Computed values

## clean Mo(110) surface after addition of 1.2 S/nm², recoil ejection of S from the surface, 6.759 eV primary knock-on atom S in the topmost position, 4 S–Mo bonds to the slab, directed along the normal toward vacuum, 0.84 nm² cell, 0 K, one simulation
r2SCAN molecular dynamics results
pull-back force on S at 8.59 fs: 3.69 eV/Å
pull-back force on S at 18.82 fs: 3.81 eV/Å
pull-back force on S at 32.4 fs: 2.40 eV/Å
pull-back force on S at 47.91 fs: 1.24 eV/Å
pull-back force on S at 72.15 fs: 0.65 eV/Å
pull-back force on S at 101.88 fs: 0.25 eV/Å